* Hg-1223 (Cu3Ca2Ba2HgO8): GGA-PBE electronic DOS in a window of about ±0.4 eV centered on the Fermi energy 0.144 states/eV per atom
* orthorhombic intermetallic MnFe2Co4Ni5 (Pmmm), +3.6% axial strain along [001] at fixed cross-section: GGA-PBEsol electronic DOS in a window of about ±0.4 eV centered on the Fermi energy 1.048 states/eV per atom, spin polarisation near the Fermi level -27.87 %, largest local spin magnetic moment μ_spin 2.736 μB, axial stress under uniaxial loading (tensile positive) 8.841 GPa
* Si5C7 (Cm), +0.5% biaxial strain in the (010) plane: GFN1-xTB (tight binding) electronic DOS in a window of about ±0.4 eV centered on the Fermi energy 0.120 states/eV per atom
* monoclinic intermetallic PtPdAu2 (P2/m), uniaxial strain ε = -0.75% along [100]: GGA-PBEsol (remark: doubtful: the average over energy may be far from the value at the Fermi level itself, and can even change the other way) electronic DOS in a window of about ±0.4 eV centered on the Fermi energy 0.643 states/eV per atom